Simulation summary

We ran DFT (r2SCAN) on cementite-type PPd3 and found that its (ρλ)_max (worst transport axis) is 20.3 ×10⁻¹⁶ Ω m². When triclinic C14H18Cl2N2O2 in P-1, #2 is calculated with r2SCAN+rVV10, the formation enthalpy is -0.26 eV per atom. When Ti4C2S in Cmcm is calculated with DFT (r2SCAN), the EFG Vzz (C) is -0.57 ×10²¹ V/m², the ηQ(C) is 0.68, the EFG Vzz (S) is 3.96 ×10²¹ V/m², the ηQ(S) is 0.73, the S NQCC (absolute value) is 6.65 MHz and the max. NQR freq. (S) is 3.61 MHz. We ran DFT (r2SCAN) on monoclinic GaNi2Y2 in C2/c, #15 and found that its (ρλ)_max (worst transport axis) is 21.0 ×10⁻¹⁶ Ω m². We ran DFT (r2SCAN) on orthorhombic Ga3Ir2Ni3 in Cmmm, #65 and found that its d ln M/d ln V is 4.75 and its bulk modulus of elasticity is 215 GPa. We ran DFT (r2SCAN) on monoclinic CdO6V2 in C2/m, #12 and found that its elastic stiffness constant C44 is 51.1 GPa, its elastic stiffness constant C55 is 30.2 GPa, its elastic stiffness constant C66 is 20.4 GPa, its elastic stiffness constant C15 is -22.2 GPa, its elastic stiffness constant C25 is -4.4 GPa and its elastic stiffness constant C35 is -24.3 GPa. We ran DFT (r2SCAN) on hexagonal Al2La in P6_3/mmc, #194 and found that its formation enthalpy is -0.52 eV per atom. Experiment gives Al2La (Fd-3m) a formation enthalpy of -36 kcal/mol (298 K). When Li4Pt3O8 in R-3m is calculated with r2SCAN shifted to the HSE06 gap, the refractive index perpendicular to the c axis at 589 nm is 2.36 and the refractive index n in the crystallographic c direction at λ = 589 nm is 2.13.